First-principles data

CCSD(T)//PBE0-D3(BJ) run on the gas-phase reaction AlH2(iPr) → AlH3 + propene (remark: the same calculation in ωB97M-V missed its lab check) finished: activation enthalpy at 298 K (one step) = 117.5 kJ/mol
CCSD(T)//PBE0-D3(BJ) run on gas-phase reaction Ga(OEt)3 → GaH(OEt)2 + MeCHO (remark: not checked against measurements) finished: activation enthalpy at 298 K (one step) = 155.2 kJ/mol
ωB97M-V//PBE0-D3(BJ) run on the gas-phase reaction Si(NMe2)3(OtBu) → Si(NMe2)3(OH) + Me2C=CH2 (remark: not checked against measurements) finished: activation enthalpy at 298 K (one step) = 238.5 kJ/mol, Gibbs energy of activation at 298 K and 1 bar (one step) = 233 kJ/mol, Gibbs energy of activation at 500 K and 1 bar (one step) = 231 kJ/mol, Gibbs energy of activation at 700 K and 1 bar (one step) = 229 kJ/mol
PW6B95-D3(BJ)//ωB97X-D3(BJ) run on gas-phase protolysis Ir(acac)(CO)2 + HN(CH3)2 → Ir(N(CH3)2)(CO)2 + Hacac, Hacac: acetylacetone (enol), acac: acetylacetonate (remark: the same calculation in ωB97M-V missed its lab check on activation energies; the saddle lies below the separated products; a lower saddle may exist) finished: activation enthalpy at 298 K (from separated reactants, singlet path) = 95.1 kJ/mol
PBE0-D3(BJ) run on gas-phase reaction SiMe3(NMe2) + HF → SiMe2F(NMe2) + CH4 (remark: not checked against measurements; the barrier from the reactants' complex may be much higher) finished: activation enthalpy at 298 K (one step, from separated reactants) = 118.7 kJ/mol, activation entropy at 298 K and 1 bar (one step, from separated reactants) = -164 J/(mol K)
CCSD(T)//ωB97X-D3(BJ) run on vapor-phase H2 addition to RuO4 producing RuO2(OH)2 (remark: not checked against measurements; its basis overbinds saddles with such heavy atoms, so the barrier is probably too low) finished: activation enthalpy at 298 K (from separated reactants, singlet path) = 60.1 kJ/mol
ωB97M(2)//PBE0-D3(BJ) run on gas-phase reaction As(OMe)3 + NH3 → As(NH2)(OMe)2 + MeOH (remark: not checked against measurements; the barrier from the reactants' complex may be much higher) finished: activation enthalpy at 298 K (one step, from separated reactants) = 132.5 kJ/mol
r2SCAN-D4//ωB97X-D3(BJ) run on gas-phase abstraction Nb((CH3)3CN)(N(CH3)2)3 + H → Nb(CH3C(CH2)(CH3)N)(N(CH3)2)3 + H2 (remark: the same calculation in ωB97M-V missed its lab check on activation energies) finished: activation enthalpy at 298 K (from separated reactants, doublet path) = 9.3 kJ/mol
CCSD(T)//PBE0-D3(BJ) run on gas-phase reaction ZnCl(OtBu) → ZnCl(OH) + Me2C=CH2 (remark: not checked against measurements) finished: activation enthalpy at 298 K (one step) = 249.9 kJ/mol
CCSD(T)//ωB97X-D3(BJ) run on gas-phase reaction RuO4 + HOSiH2OSiH2OH → RuO3(OSiH2OSiH2OH)(OH), second reactant: a molecular model of a pair of neighbouring silanols; surface modeled: silica (remark: not checked against measurements; a proton relay through the neighboring OH wasn't searched, and can be far lower) finished: activation enthalpy at 298 K (from separated reactants, singlet path) = 102.7 kJ/mol
PBE0-D3(BJ) run on gas-phase reaction Rh(EtCp)(C2H4)2 + H2 → RhH(C2H4)2 + EtCpH (remark: not checked against measurements; the saddle lies below the separated products; oxidative addition wasn't searched) finished: activation enthalpy at 298 K (one step, from separated reactants) = 156.4 kJ/mol, activation entropy at 298 K and 1 bar (one step, from separated reactants) = -109 J/(mol K)
ωB97M-V//PBE0-D3(BJ) run on gas-phase reaction BH2(iPr) → BH3 + propene (remark: this method missed its lab check; the saddle lies below the separated products) finished: activation enthalpy at 298 K (one step) = 74.8 kJ/mol, Gibbs energy of activation at 298 K and 1 bar (one step) = 76 kJ/mol, Gibbs energy of activation at 500 K and 1 bar (one step) = 78 kJ/mol, Gibbs energy of activation at 700 K and 1 bar (one step) = 80 kJ/mol
PBE0-D3(BJ)//ωB97X-D3(BJ) run on gas-phase reaction Si(CH3)3(NHSi(CH3)3) + Si(CH3)(OSiH3)3 → Si(CH3)4 + Si(CH3)3(NHSi(OSiH3)3), second reactant: a molecular model of a methyl; surface modeled: a low-k organosilicate (remark: not checked against measurements) finished: activation enthalpy at 298 K (from separated reactants, singlet path) = 225.0 kJ/mol
ωB97M(2)//PBE0-D3(BJ) run on gas-phase reaction ZnMe(StBu) → ZnMe(SH) + Me2C=CH2 (remark: not checked against measurements) finished: activation enthalpy at 298 K (one step) = 242.6 kJ/mol
CCSD(T)//PBE0-D3(BJ) run on the gas-phase reaction SiH3N(C(CH3)(NCH(CH3)2))(CH(CH3)2) → HiPr-amd + SiH2, HiPr-amd: N,N'-diisopropylacetamidine (remark: the same calculation in ωB97M-V missed its lab check on main-group barriers; the saddle lies below the separated products) finished: activation enthalpy at 298 K (one step) = 144.7 kJ/mol
ωB97M-V//PBE0-D3(BJ) run on the gas-phase reaction Nb(OEt)5 + H2O → Nb(OH)(OEt)4 + EtOH (remark: not checked against measurements; the saddle lies below the separated products; the reactants first form a complex; the barrier from the reactants' complex may be much higher) finished: activation enthalpy at 298 K (one step, from separated reactants) = -18.9 kJ/mol, Gibbs energy of activation at 298 K and 1 bar (one step, from separated reactants) = 32 kJ/mol, Gibbs energy of activation at 500 K and 1 bar (one step, from separated reactants) = 66 kJ/mol, Gibbs energy of activation at 700 K and 1 bar (one step, from separated reactants) = 99 kJ/mol